DFT results

Task: estimate the r2SCAN+U result for Cl4 K2 Ti1 [C2/c, no. 15] (remark: the magnetic order is undecided).
Answer: net magnetic moment μ 0.0 μ_B/atom

Task: estimate the r2SCAN result for ZrTeO4 [P21/c].
Answer: ε_elec from r2SCAN 4.88

Q: What does r2SCAN give for Cu5 Na1 [P6/mmm, no. 191]?
A: The E_form is 0.1 eV atom⁻¹.

Task: estimate the RPBE result for the (01-12) surface plane of Mo1 O9 Ti1 V4 [P-3, no. 147].
Answer: H adsorption energy (RPBE) 0.03 eV

Task: estimate the r2SCAN+rVV10 result for skutterudite Sn3Ir2Se3.
Answer: average volume per atom 23 Å3/atom

Q: What does r2SCAN+rVV10 give for As1 S3 [R-3c, no. 167]?
A: The mass density is 2.58 g/cm³ and the cohesive energy is 3.11 eV atom⁻¹.

Q: What does r2SCAN give for Li2 Na1 O12 Si4 V1 [P-1, no. 2]?
A: The mass density is 2.93 g/cm³, the decomposition energy (negative if stable) is 20 meV per atom and the cohesive energy is 5.87 eV atom⁻¹.

Q: What does r2SCAN give for Mg3 S4 Zr1 [P63/mmc, no. 194]?
A: The modulus of rigidity is 63 GPa and the E is 154 GPa.

Q: What does r2SCAN give for Sr5MgAl2(BO3)6 [R-3]?
A: The net magnetic moment μ is 0.0 μ_B/atom.

Q: What does r2SCAN0 give for F32 Mn1 Sr3 Y8 [Pm, no. 6]?
A: The mass density is 4.80 g/cm³ and the decomposition energy (negative if stable) is 44 meV per atom.

Q: What does r2SCAN give for the (100) surface plane of Co2 Ge1 Si1 Ta2 [P-4m2, no. 115] (nonmagnetic calculation) (remark: may be polar)?
A: The surface energy γ is 2.9 J/m2.

Task: estimate the G0W0 with spin-orbit coupling result for SnIrTe [P21/c].
Answer: calculated bandgap 0.4 eV

Q: What does PBEsol give for Ca12 H4 O20 Si3 [P4/n, no. 85]?
A: The mass density is 3.15 g/cm³.

Q: What does r2SCAN give for the (001) surface plane of Ba2 Ca3 Cs2 H8 S2 [I4/mmm, no. 139]?
A: The surface energy γ is 0.3 J/m2.

Q: What does r2SCAN give for Al4 B32 Ba1 Ge4 W32 [Cmmm, no. 65]?
A: The average volume per atom is 11 Å3/atom.

Task: estimate the r2SCAN+rVV10 result for Cd7 Cu1 Gd1 Se8 Te8 Zn7 [Cm, no. 8].
Answer: modulus of rigidity 17 GPa and E 46 GPa

Task: estimate the r2SCAN result for As13 Ho14 Si4 [R-3m, no. 166] (nonmagnetic calculation).
Answer: E_form -1.5 eV atom⁻¹

Q: What does r2SCAN+U give for Cu7 Gd1 La23 Mn1 O48 [Cm, no. 8]?
A: The mass density is 6.46 g/cm³ and the decomposition energy (negative if stable) is 24 meV per atom.

Q: What does r2SCAN+U give for B1 F5 Ni1 [P4/n, no. 85]?
A: The bulk modulus B is 49 GPa.

Q: What does HSE06 give for Be1 P4 Zn1 [P21/c, no. 14]?
A: The calculated bandgap is 1.8 eV.

Task: estimate the r2SCAN+rVV10 result for B1 Br15 F4 Ga1 Rb15 [R3m, no. 160].
Answer: modulus of rigidity 7 GPa and E 19 GPa

Q: What does r2SCAN give for tricalcium dinitride (Ca3N2) [C2/m, no. 12]?
A: The net magnetic moment μ is 0.0 μ_B/atom.

Q: What does r2SCAN give for F1 P1 Sr1 Zn1 [P4/nmm, no. 129]?
A: The mass density is 4.65 g/cm³, the decomposition energy (negative if stable) is -8 meV per atom and the cohesive energy is 4.00 eV atom⁻¹.

Q: What does r2SCAN give for Ca23PbW7PoO48 [P-1]?
A: The calculated bandgap is 0.5 eV.